DFT results

r²SCAN predicts that a neutral Ni antisite on the Cr site (NiCr) in Cr1 Ni1 P1 in P-62m, no. 189 (27-atom host supercell, chemical potentials taken from the elemental phases) (remark: doubtful) has a defect formation energy of 0.4 eV. DFT-LDA gives a neutral Sb vacancy (VSb) (8-fold site) in Mg4 Rb1 Sb3 in R-3m, no. 166 (32-atom host supercell, chemical potentials taken from the elemental phases) a defect formation energy of 2.8 eV. HSE gives a neutral Cu vacancy in K2CuIrH6 in P-3m1 (60-atom cell, from the pure elements) (remark: doubtful: it includes the strain energy of another functional's geometry) a defect formation energy of 1.8 eV. HSE gives a neutral O vacancy (VO) in Ge3 O1 Ti5 in P63/mcm, no. 193 (36-atom host supercell, chemical potentials taken from the elemental phases) (remark: doubtful: it includes the strain energy of another functional's geometry) a defect formation energy of 4.7 eV.